First-principles data

When CH3C on Ir(100) is calculated with RPBE//rev-vdW-DF2 (remark: the same calculation in rev-vdW-DF2 missed its lab check), the ΔE_form (ref. CH4(g) and H2(g)) is 1.32 eV.